{"formula": "orthorhombic CNCl", "sg": "Pmmn, No. 59", "xc": "r2SCAN", "field gradient Vzz at Cl [10²¹ V/m²]": 41.42, "asymmetry η of the gradient at Cl": 0.01, "quadrupole resonance frequency of ³⁵Cl [MHz]": 40.92, "quadrupole coupling of ³⁵Cl [MHz]": 81.83}